DFT results

- Mn$_{11}$RhSe$_{12}$ (C2/m): r2SCAN meta-GGA density 5.87 g/cm^3, energy relative to competing phases 44 meV/atom
- Ca$_{4}$Nb$_{2}$O$_{9}$ (P2$_{1}$/c): r2SCAN meta-GGA net spin moment 0.0 μB per atom
- Ag$_{2}$As$_{4}$NaSi$_{6}$Y$_{7}$ (Cm): r2SCAN meta-GGA E$_{f}$ -1.0 eV atom⁻¹
- LiNi$_{3}$Sn$_{2}$ (Pnnm): r2SCAN meta-GGA mean atomic volume 14 Å³/atom
- Ru$_{3}$Zn (Pmma): DFT-LDA density 11.77 g/cm^3, energy relative to competing phases 101 meV/atom, Fermi-level density of states 0.86 per eV per atom
- CaTi2Ta4N10 (Amm2): r2SCAN meta-GGA energy relative to competing phases 46 meV/atom
- Ni2As (P4/nmm), (101) surface, no spin: r2SCAN meta-GGA surface energy σ 0.7 J m⁻²
- B$_{8}$Ca$_{23}$HgO$_{24}$Sb$_{8}$ (P-6m2): r2SCANh computed energy gap 1.8 eV